Simulation summary

gas-phase dissociation ScCl3(OMe2) → ScCl2(OMe2) + Cl by PBE0-D3(BJ)//ωB97X-D3(BJ) (remark: not checked against measurements) => bond dissociation energy at 0 K 5.15 eV
gas-phase dissociation Bi(NMe2)3 → Bi(NMe2)2 + NMe2 by ωB97M-V//ωB97X-D3(BJ) (remark: not checked against measurements) => bond dissociation energy at 0 K 1.92 eV